First-principles data

Crystal & Symmetry & System & Method & Result \\
\hline
tetragonal Sr2HgPb & No. 123 & - & r2SCAN & bulk modulus K 32 GPa \\
KNaTc2O6 & Fm-3m & (110) surface & r2SCAN & workfunction 4.36 eV \\
monoclinic niobium dinitride & No. 12 & - & r2SCAN & cell volume per atom 10.1 Å^3/atom \\
orthorhombic ordered Sc0.5Ga0.5N & No. 26 & - & r2SCAN & D_calc 4.63 g/cm³; energy above the lowest-energy combination of other phases 200 meV per atom; cohesive energy (E_coh) 5.33 eV atom⁻¹ \\